Rb$_3$Pu(AsO$_4$)$_2$ in C2/m, monoclinic; r²SCAN shifted to the HSE06 gap; 589 nm index of refraction with vibration direction nearly normal to (001): 1.68; principal refractive index at 589 nm approximately along b*: 1.68; refractive index at 589 nm in a direction 4° from the a axis: 1.70
Ca$_3$MnBr$_2$Cl$_6$ in C2/m, monoclinic; r²SCAN+U+rVV10 shifted to the HSE06 gap; 589 nm refractive index for polarization 27° off the c-axis: 1.74; index of refraction for b-polarized light (589 nm): 1.76; refractive index at 589 nm in a direction 24° from the a axis: 1.77
orthorhombic C4H6AgN3O5 in Pnma, no. 62; r²SCAN+rVV10 shifted to the HSE06 gap; index of refraction along a at a wavelength of 589 nm: 1.75; index of refraction for b-polarized light (589 nm): 1.60; c-axis refractive index at 589 nm: 1.77
AlPoBr in P2$_1$/c, monoclinic; r²SCAN shifted to the HSE06 gap with spin–orbit coupling; refractive index at 589 nm nearly parallel to a*: 2.39; index of refraction for b-polarized light (589 nm): 2.71; 589 nm refractive index for polarization 3° off the c-axis: 2.79
LiZn$_2$GaSe$_4$ in I$\bar{4}$2m, tetragonal; r²SCAN shifted to the HSE06 gap; n$_{⊥c}$ (λ = 589 nm): 2.54; c-axis refractive index at 589 nm: 2.56
C6H15AgF6N3P in P-1; r²SCAN+rVV10 shifted to the HSE06 gap; index of refraction at 23° to the b-axis for a wavelength of 589 nm: 1.57; 589 nm refractive index for polarization 46° off the c-axis: 1.58; refractive index at 589 nm in a direction 11° from the a axis: 1.60
Na$_6$W$_6$O$_{19}$(SeO$_3$)$_2$ in C2, monoclinic; r²SCAN shifted to the HSE06 gap; 589 nm refractive index for polarization 11° off the c-axis: 2.05; refractive index at 589 nm in a direction 20° from the a axis: 2.11; index of refraction for b-polarized light (589 nm): 2.12
monoclinic PbTlPO4 in P21/m; r²SCAN+rVV10 shifted to the HSE06 gap; index of refraction for b-polarized light (589 nm): 1.96; refractive index at 589 nm in a direction 25° from the a axis: 1.97; 589 nm refractive index for polarization 52° off the c-axis: 1.99
BaInBi in P3m1, trigonal; r²SCAN+rVV10 shifted to the HSE06 gap; n$_{⊥c}$ (λ = 589 nm): 4.24; c-axis refractive index at 589 nm: 3.45
CsGdCoO$_3$ in Cmcm, orthorhombic; r²SCAN+U shifted to the HSE06 gap; index of refraction along a at a wavelength of 589 nm: 2.00; index of refraction for b-polarized light (589 nm): 1.86; c-axis refractive index at 589 nm: 1.97
TlPb$_2$Cl$_5$ in P2$_1$/c, monoclinic; r²SCAN shifted to the HSE06 gap with spin–orbit coupling; c-axis refractive index at 589 nm: 2.31; index of refraction for b-polarized light (589 nm): 2.31; index of refraction along a at a wavelength of 589 nm: 2.35
Pb5Zr4TiO15 in Cm; r²SCAN shifted to the HSE06 gap; refractive index at 589 nm in a direction 24° from the a axis: 2.34; 589 nm refractive index for polarization 25° off the c-axis: 2.39; index of refraction for b-polarized light (589 nm): 2.40